First-principles data

Compound  Space group  Method  Result
NpTe  Pm-3m  r2SCAN+rVV10  density ρ 10.81 g/cm³; formation energy with respect to competing phases 27 meV atom⁻¹; energy of cohesion 4.93 eV per atom; DOS at the Fermi level 0.35 per eV per atom
Au2LaBaGe2  P-3m1, no. 164  PBE  density ρ 8.51 g/cm³; energy of cohesion 4.06 eV per atom; DOS at the Fermi level 0.60 per eV per atom
ThAcB2C2  C2/m, no. 12  r2SCAN  density ρ 8.30 g/cm³; formation energy with respect to competing phases 29 meV atom⁻¹; energy of cohesion 6.62 eV per atom; DOS at the Fermi level 0.33 per eV per atom
Mo3Hf2C4  C2/m, no. 12  PBEsol  density ρ 10.67 g/cm³; DOS at the Fermi level 0.47 per eV per atom
Pr3Pd6Ga2  Immm  r2SCAN  density ρ 9.04 g/cm³; formation energy with respect to competing phases 38 meV atom⁻¹; DOS at the Fermi level 0.49 per eV per atom
Bi4Si9O24  P-6, no. 174  r2SCAN  density ρ 4.80 g/cm³; formation energy with respect to competing phases 19 meV atom⁻¹; energy of cohesion 5.79 eV per atom
ordered Zr0.5Ti0.5N  R-3m, no. 166  r2SCAN  density ρ 6.43 g/cm³; formation energy with respect to competing phases 52 meV atom⁻¹; energy of cohesion 6.88 eV per atom; DOS at the Fermi level 0.39 per eV per atom
Ni2ZrY  Pmn21, no. 31  r2SCAN  density ρ 6.79 g/cm³; formation energy with respect to competing phases 11 meV atom⁻¹; energy of cohesion 5.18 eV per atom; DOS at the Fermi level 0.86 per eV per atom